bare Ru(0001) surface relative to amorphous Ta₂O₅ with 4.7 OH nm⁻², initial uptake of tricarbonyl(trimethylenemethane)ruthenium after the inhibitor bis(dimethylamino)dimethylsilane (100 Pa; a layer with a one-molecule gap in each cell wherever it stays), at 10 Pa precursor / transition-state theory on optB88-vdW//r2SCAN+rVV10 (no better than guessing on published processes) (remark: r2SCAN+rVV10 missed its lab check on sticking probabilities; first steps on ideal surfaces, not a film's selectivity; one patch of a glass that a learned potential made; the limits are for a further step that takes 1 s or no time; the slab has a lower form; this approach missed its lab check on selectivity; uptake on Ru(0001) may be too high) / minimum log10 ratio of the uptake rate on Ru(0001) to that on Ta₂O₅ at 150 °C 10.1 / minimum log10 ratio of the uptake rate on Ru(0001) to that on Ta₂O₅ at 250 °C 9.1 / upper limit of log10 of the uptake rate on Ru(0001) over that on Ta₂O₅ at 150 °C 14.1 / upper limit of log10 of the uptake rate on Ru(0001) over that on Ta₂O₅ at 250 °C 14.9